[optB88-vdW] Ir₂V (space group I4₁/amd): density of states within about 0.4 eV of the Fermi level = 0.860 states/eV per atom, spin polarisation near the Fermi level = 9.10 %, largest spin moment on one atom = 0.269 μB
[HSEsol] NNi₂Si₂Sr (space group I4/mmm), neutral N vacancy, 30-atom supercell: density of states within about 0.4 eV of the Fermi level = 0.334 states/eV per atom
[GGA-PBEsol] AsCu₃S₄ (space group Fmm2): density of states within about 0.4 eV of the Fermi level = 0.257 states/eV per atom
[HSE] C₂Si₁₁Sn₃ (space group P3m1), substitutional P on the Si site (site 10 of 11), doped with 9.09% phosphorus: density of states within about 0.4 eV of the Fermi level = 0.148 states/eV per atom
[r²SCAN] Ca3Pt4Zn7 (space group P-1), Cd substituting for Ca (18-fold site), 1 in 6: density of states within about 0.4 eV of the Fermi level = 0.362 states/eV per atom
[r²SCAN+SOC] SrAuZnGa2 (space group I-4m2), neutral Ga vacancy, 25-atom cell: density of states within about 0.4 eV of the Fermi level = 0.422 states/eV per atom
[MS1] Al₉Ru₂Y₃ (space group Immm), neutral Ru vacancy, 28-atom supercell: density of states within about 0.4 eV of the Fermi level = 0.392 states/eV per atom
[r²SCAN+SOC] Al₈Hf₃Sc (space group P3m1), neutral Sc-on-Hf antisite defect (next to 12 Al, 3 Hf and 1 Sc), 36-atom supercell: density of states within about 0.4 eV of the Fermi level = 0.402 states/eV per atom
[r²SCAN] CaNb₃O₆ (space group Immm), substitutional Se on the O site (site 3 of 3), 1 out of 24: density of states within about 0.4 eV of the Fermi level = 0.284 states/eV per atom
[OFR2] CeN (space group Fm-3m), neutral Ce vacancy, 32-atom supercell: density of states within about 0.4 eV of the Fermi level = 1.096 states/eV per atom, spin polarisation near the Fermi level = 37.55 %, largest spin moment on one atom = 0.472 μB
[mBEEF] AlAsIn₅N₅ (space group P1), neutral In vacancy (site 1 of 5), 24-atom supercell (remark: doubtful: a missing or small moment may come from starting with too little spin, or none): density of states within about 0.4 eV of the Fermi level = 0.228 states/eV per atom
[r²SCAN] TaS2 (space group R-3m): density of states within about 0.4 eV of the Fermi level = 0.447 states/eV per atom
[r²SCAN-L] L12 TiPt3 (space group Pm-3m): density of states within about 0.4 eV of the Fermi level = 0.770 states/eV per atom
[AM05] Au₄CuMg₂Sn (space group R-3m), neutral Mg vacancy, 32-atom supercell: density of states within about 0.4 eV of the Fermi level = 0.295 states/eV per atom
[r²SCAN] GeSiSn₂ (space group Ama2), neutral Ge vacancy, 32-atom supercell: density of states within about 0.4 eV of the Fermi level = 0.161 states/eV per atom
[rVV10] Ag₂MgSn (space group P4/mmm): density of states within about 0.4 eV of the Fermi level = 0.305 states/eV per atom
[r²SCAN] six-layer hexagonal BaO₃Ru, substitutional F on the O site (site 1 of 2), 1 out of 18: density of states within about 0.4 eV of the Fermi level = 0.630 states/eV per atom
[GGA-PBEsol] AlMn₂Mo (space group Fm-3m), neutral Mo vacancy, 32-atom supercell: density of states within about 0.4 eV of the Fermi level = 0.804 states/eV per atom, spin polarisation near the Fermi level = -44.34 %, net spin moment of the cell = 14.16 μB, largest spin moment on one atom = 1.717 μB
[GGA-PBEsol] CaPt2AuO6 (space group C2/m), N substituting for O (3-fold site), 1 in 18: density of states within about 0.4 eV of the Fermi level = 0.239 states/eV per atom
[BEEF-vdW] Fe₅Ti₄Zr (space group P4/mmm), neutral Zr vacancy, 40-atom supercell: density of states within about 0.4 eV of the Fermi level = 0.534 states/eV per atom
[DFT-LDA] Pd₄S (space group P-42₁c): density of states within about 0.4 eV of the Fermi level = 0.646 states/eV per atom
[r²SCAN+SOC] AlCTa₂ MAX phase, substitutional Pb on the Ta site, 1 out of 16: density of states within about 0.4 eV of the Fermi level = 0.331 states/eV per atom
[r²SCAN] D019 Fe₃Ga, substitutional Pt on the Fe site, doped with 5.56% platinum: density of states within about 0.4 eV of the Fermi level = 0.581 states/eV per atom, spin polarisation near the Fermi level = -41.92 %, net spin moment of the cell = 43.4 μB, largest spin moment on one atom = 2.762 μB
[DFT-LDA] HfIr₄Sn₄Zr₃ (space group Pm): density of states within about 0.4 eV of the Fermi level = 0.507 states/eV per atom
[r²SCAN] MgScZn3 (space group P21/m), neutral Sc interstitial, 40-atom cell: density of states within about 0.4 eV of the Fermi level = 0.479 states/eV per atom
[r²SCAN+rVV10] Fe₃Ti₂Zr (space group P4/mmm), neutral Ti vacancy, 54-atom supercell (remark: doubtful): density of states within about 0.4 eV of the Fermi level = 0.335 states/eV per atom
[GGA-PBEsol] CaIr₂Si (space group I4₁/amd), neutral Si vacancy, 32-atom supercell: density of states within about 0.4 eV of the Fermi level = 0.566 states/eV per atom
[HSE] Y2TeSe (space group R3m), neutral Y vacancy (site 2 of 2), 28-atom cell: density of states within about 0.4 eV of the Fermi level = 0.283 states/eV per atom
[SOGGA11] CsMnAs (space group P4/nmm), Al substituting for Mn, 1 in 8 (remark: doubtful: the cell's symmetry or starting geometry may have kept it from a lower structure): density of states within about 0.4 eV of the Fermi level = 0.319 states/eV per atom, spin polarisation near the Fermi level = 0.52 %, net spin moment of the cell = 4.867 μB
[optB88-vdW] HfSe₇Te₃Zr₄ (space group P3m1), substitutional Bi on the Zr site (site 1 of 4), doped with 25% bismuth: density of states within about 0.4 eV of the Fermi level = 0.293 states/eV per atom
[TASK] La₂Ni₄PdSb₃ (space group P-4m2), neutral Sb vacancy (5-fold site), 30-atom supercell: density of states within about 0.4 eV of the Fermi level = 0.648 states/eV per atom
[r²SCAN] MoNb₁₀ (space group C2/m): density of states within about 0.4 eV of the Fermi level = 1.259 states/eV per atom